Computed values

Re<sub>3</sub>Fe (No. 221)
functional: DFT (r2SCAN)
computed bandgap energy: 0.0 eV

BiFeO<sub>4</sub> (No. 109)
functional: r²SCAN+U
computed bandgap energy: 0.2 eV